First-principles data

We ran r²SCAN on vanadium trialuminide (VAl<sub>3</sub>) (space group #139) (D022 structure, in tension along [110], other stresses relaxed) and found that its transverse strain perpendicular to the loading direction and to [001] at 1% tensile strain is -0.1 %, its transverse strain perpendicular to the loading direction and to [001] at 2.5% tensile strain is -0.1 %, its transverse strain perpendicular to the loading direction and to [001] at 5% tensile strain is -0.3 %, its transverse strain perpendicular to the loading direction and to [001] at 7.5% tensile strain is -0.4 %, its transverse strain perpendicular to the loading direction and to [001] at 10% tensile strain is -0.5 % and its transverse strain perpendicular to the loading direction and to [001] at 12.5% tensile strain is -0.5 %.
We ran r²SCAN on SnO2 (space group P42/mnm) (rutile-type structure, in tension along [100], other stresses relaxed) and found that its transverse strain ε_[010] under an applied tensile strain of 1% is -0.6 %, its transverse strain ε_[010] under an applied tensile strain of 2.5% is -1.5 %, its transverse strain ε_[010] under an applied tensile strain of 5% is -3.0 %, its transverse strain ε_[010] under an applied tensile strain of 7.5% is -4.3 %, its transverse strain ε_[010] under an applied tensile strain of 10% is -5.6 % and its transverse strain ε_[010] under an applied tensile strain of 12.5% is -6.8 %.
When HfN (space group Fm-3m) (in tension along [110], other stresses relaxed) is calculated with r²SCAN, the transverse strain perpendicular to the loading direction and to [001] at 1% tensile strain is -0.4 %, the transverse strain perpendicular to the loading direction and to [001] at 2.5% tensile strain is -1.1 %, the transverse strain perpendicular to the loading direction and to [001] at 5% tensile strain is -2.0 %, the transverse strain perpendicular to the loading direction and to [001] at 7.5% tensile strain is -2.8 %, the transverse strain perpendicular to the loading direction and to [001] at 10% tensile strain is -3.4 % and the transverse strain perpendicular to the loading direction and to [001] at 12.5% tensile strain is -4.0 %.
When cobalt (Co) (space group #194) (under a constant hydrostatic tension of 2 GPa, in tension along [0001], other stresses relaxed, stress and strain counted from the hydrostatic state) is calculated with GGA-PBEsol (remark: past the first instability in PBEsol), the transverse strain ε_[2-1-10] under an applied tensile strain of 27.5% is -3.2 %, the transverse strain ε_[2-1-10] under an applied tensile strain of 30% is -3.4 % and the transverse strain ε_[2-1-10] under an applied tensile strain of 32.5% is -3.5 %.